Within r²SCAN, zirconium(IV) oxide (ZrO₂) (space group R3̄, No. 148) is found to have an elastic shear modulus of 58 GPa and a modulus of elasticity in tension of 151 GPa. Experiment gives ZrO2 (monoclinic, P21/c) a shear modulus of 96 GPa (polycrystal, 298 K). Experiment gives ZrO2 (phase not stated) a Young's modulus of 200 GPa.
Within r²SCAN, K2Ti2O5 (space group Pbam) is found to have an elastic shear modulus of 52 GPa and a modulus of elasticity in tension of 130 GPa.
Heusler Ni₂HfAl (space group Fm3̄m, No. 225) was studied in r²SCAN, where its elastic shear modulus equals 50 GPa and its modulus of elasticity in tension equals 136 GPa.
Within r²SCAN, Bi2O3 (space group Fd-3m) is found to have an elastic shear modulus of 19 GPa and a modulus of elasticity in tension of 47 GPa. Experimentally, Bi2O3 (β (tetragonal)) has a Young's modulus of 90 GPa (490 nm film on fused quartz, (021) oriented, nanoindentation).